{"formula": "amorphous InGaZnO4 quenched at 3 K/ps", "case": "Zn atom (bonded to 4 O at 1.92 to 1.98 Å), defect-free, melt-quenched sample 1", "xc": "LAK on r2SCAN geometries", "remark": "such values missed their lab check; a learned potential made the glass", "quadrupole coupling C_Q of ⁶⁷Zn [MHz]": -16.0}